I₂Br (C2, No. 5), uniaxial strain ε = +3% along [010] by LDA => atomic volume 35.8 Å^3/atom
Ca₂Al₂Se₅ (P-3m1, No. 164), +1.5% equibiaxial strain in (0001) by r²SCAN+D3(BJ) => lowest Γ-point phonon frequency excluding acoustic modes (imaginary reported as negative) 39.83 cm-1
Ba₂SrMn₂O₈ (R-3m, No. 166) by HSE12 => atomic volume 15.0 Å^3/atom
Ba₂Ca₂As₂O (I4/mmm, No. 139) by PBEsol => formation enthalpy -1.76 eV atom⁻¹
Sc₂TeS (R3m, No. 160) by r²SCAN+D3(BJ)-ATM => electronic DOS in a window of about ±0.2 eV centered on the Fermi energy 0.216 states/eV per atom, average band velocity magnitude at EF 2.870 10⁵ m/s
AgBi3S6 (P-1) by PBEsol => K0 50 GPa
Bi₂S₃ (R-3c, No. 167) by SevenNet-0 (machine-learned potential) (remark: without LO-TO splitting) => ω_max(Γ) 292 cm-1
Rb₂Ag₂TiSe₄ (C222, No. 21) by r2SCAN => static εr 9.5